Simulation summary

Task: estimate the DFT (PBEsol) result for the (001) orthorhombic SrCaInN surface in Cmcm (film thickness 9.9 Å).
Answer: DOS within ~0.2 eV of EF 0.489 states/eV per atom

Task: estimate the BEEF-vdW result for a neutral vacant selenium site (Va_Se) in tetragonal Ba3Cu2Fe2O5Se2 in I4/mmm (28 atoms/cell) (remark: not the ground state).
Answer: DOS within ~0.4 eV of EF 0.402 states/eV per atom, spin polarization near EF -25.50 %, net spin magnetization integrated over the cell 15.82 μ_B and maximum site-projected spin moment 3.417 μ_B

Q: What does DFT (PBEsol) give for Pt3Sn4 in C2/m?
A: The θD from elastic constants is 216.8 K.

Q: What does BLYP give for a neutral Mo vacancy in Ba2MoO4 in I4/mmm (35-atom cell, from the pure elements) (remark: doubtful: it includes the strain energy of another functional's geometry)?
A: The formation enthalpy is 1.27 eV.

Task: estimate the GLLB-SC result for tetragonal Ga4BP5 in I-4m2.
Answer: theoretical maximum gap around the Fermi energy 1.301 eV and theoretical HOMO-LUMO gap 1.301 eV

Task: estimate the DFT (PBEsol) result for a silver-for-nickel substitution (Ag_Ni) in monoclinic Ti3Ni2Si4 in C2/m (1/8 substitution).
Answer: DOS within ~0.4 eV of EF 0.513 states/eV per atom

Q: What does DFT (PBEsol) give for the (110) monoclinic ordered Ba0.5Sr1.5Zn surface in C2/m (film thickness 4.3 Å)?
A: The work function Φ is 2.39 eV.

Task: estimate the PET-MAD-S 1.6 (machine-learned potential) result for a neutral N interstitial in Sc4Rh3Cu in P4/mmm (32-atom cell, from the pure elements).
Answer: formation enthalpy -2.05 eV